Simulation summary

monoclinic Y₂Cr₂C₃ [C2/m, No. 12], boron incorporated on the carbon sublattice (3-fold site), site fraction 1/12; r²SCAN; energy of substitution: 0.39 eV
tetragonal Ga₂GeBi(110) surface [I4̄2d, No. 122], t_film = 10.6 Å; r²SCAN; average distance from each atom to its closest neighbor: 2.502 Å; slab thickness d between the centres of the outermost atoms: 9.405 Å; shortest interatomic distance: 2.412 Å
trigonal Mo₃RuCo₂Si₃ [P3m1, No. 156], nickel incorporated on the silicon sublattice (next to 3 Co, 3 Mo, 1 Ru and 3 Si), site fraction 1/12; r²SCAN; energy of substitution: 2.00 eV
monoclinic Rh₃Co₃Ru₂ [P2/m, No. 10]; SevenNet-0 (machine-learned potential); cell volume per atom: 12.9 Å³/atom
monoclinic Cd₂Zn₂TeS₃ [Cm, No. 8]; PET-MAD-S 1.6+D3(BJ) (machine-learned potential); enthalpy of formation: -0.78 eV atom⁻¹
BeHg3TeS3 [Amm2]; PBEsol; transverse wave speed c_T in a polycrystalline solid: 1.649 km/s; θ_D from the mean sound velocity: 190.4 K
monoclinic Al₂O₃ [Pm, No. 6]; r²SCAN; a: 7.202 Å; b: 3.043 Å; lattice parameter c: 7.586 Å
orthorhombic FeAl(001) surface [Imma, No. 74], t_film = 4.1 Å; r²SCAN; surface energy σ: 1.66 J m-2